DFT results

Ti<sub>6</sub>RhPd in Pm-3
functional: DFT-PBEsol
bulk modulus: 156 GPa

Nb<sub>2</sub>TaVGe<sub>2</sub> in Immm
functional: MACE-MPA-0 (machine-learned potential)
bulk modulus: 175 GPa

GaAlAsSb in P3m1, constrained to the GaAlPSb lattice
functional: DFT (LDA)
bulk modulus: 78 GPa

PtZn in Pmmn
functional: DFT-r2SCAN
bulk modulus: 174 GPa

Fe<sub>3</sub>CuN in Pm-3m
functional: DFT (LDA)
bulk modulus: 269 GPa

bismuthyl fluoride (BiOF) in R-3m
functional: DFT-r2SCAN
bulk modulus: 79 GPa

KAgMnCl6 in P312
functional: MACE-MPA-0 (machine-learned potential)
bulk modulus: 11 GPa

Hf<sub>4</sub>AlC<sub>2</sub>As in P-6m2
functional: MACE-MPA-0 (machine-learned potential)
bulk modulus: 147 GPa

W6Ru7 in R-3m
functional: DFT-PBEsol
bulk modulus: 328 GPa

In<sub>7</sub>GaSe<sub>4</sub>S<sub>4</sub> in P3m1
functional: PET-MAD-S 1.6+D3(BJ) (machine-learned potential)
bulk modulus: 32 GPa

quaternary Heusler MnRhCoSn
functional: DFT-PBEsol
bulk modulus: 192 GPa

VSnS<sub>4</sub> in I-4
functional: PET-OMat-S (machine-learned potential)
bulk modulus: 9 GPa

SrCuIn<sub>3</sub> in I4mm
functional: SevenNet-0 (machine-learned potential)
bulk modulus: 41 GPa

Ni<sub>8</sub>Ag in I4/mmm
functional: MACE-MPA-0 (machine-learned potential)
bulk modulus: 182 GPa

TaIrGe in P-42m
functional: PET-OMat-S (machine-learned potential)
bulk modulus: 174 GPa

Fe<sub>5</sub>PtPdNi in Imma
functional: EAM (force field)
bulk modulus: 149 GPa

Li<sub>2</sub>CuTaSe<sub>2</sub>S<sub>2</sub> in Fmm2
functional: PET-MAD-S 1.6 (machine-learned potential)
bulk modulus: 41 GPa

CaTiCl<sub>6</sub> in R-3
functional: SevenNet-l3i5 (machine-learned potential)
bulk modulus: 13 GPa

TaNi<sub>3</sub> in Pmmn
functional: DFT-r2SCAN
bulk modulus: 244 GPa

gold (Au) in Cmcm
functional: MACE-MPA-0 (machine-learned potential)
remark: doubtful
bulk modulus: 136 GPa
expt.: Au (fcc, Fm-3m): bulk modulus 167 GPa (commercial purity)

Mn<sub>6</sub>GaGe in P-6m2
functional: DFT-PBEsol
bulk modulus: 210 GPa

Mg<sub>3</sub>Y<sub>3</sub>RhAgZn in P-6
functional: PET-MAD-S 1.6 (machine-learned potential)
bulk modulus: 59 GPa

WRu<sub>4</sub> in I4/m
functional: DFT-PBEsol
bulk modulus: 336 GPa

BaO<sub>6</sub>Br<sub>2</sub> in C2/c
functional: DFT-HSE06
bulk modulus: 22 GPa

MgNi<sub>4</sub>Ga<sub>3</sub> in R-3m
functional: PET-OMat-S (machine-learned potential)
bulk modulus: 132 GPa

Li<sub>2</sub>Ga<sub>2</sub>S<sub>3</sub>Te in C2
functional: DFT-r2SCAN
bulk modulus: 42 GPa

CaLaPd<sub>2</sub>Pb<sub>2</sub> in P-3m1
functional: DFT-PBEsol
bulk modulus: 70 GPa

Co7Ni in P-6m2
functional: MACE-MPA-0 (machine-learned potential)
bulk modulus: 208 GPa

Ni<sub>7</sub>Ag<sub>2</sub> in P-62m
functional: DFT-PBEsol
bulk modulus: 176 GPa

CaSrSTe in R3m
functional: PET-MAD-S 1.6+D3(BJ) (machine-learned potential)
bulk modulus: 47 GPa

Ti<sub>2</sub>MoCu in Fm-3m
functional: EAM (force field)
bulk modulus: 125 GPa

Ir<sub>7</sub>Pd<sub>2</sub> in P-62m, constrained to the Ni<sub>7</sub>Pd<sub>2</sub> lattice
functional: DFT-r2SCAN
bulk modulus: 802 GPa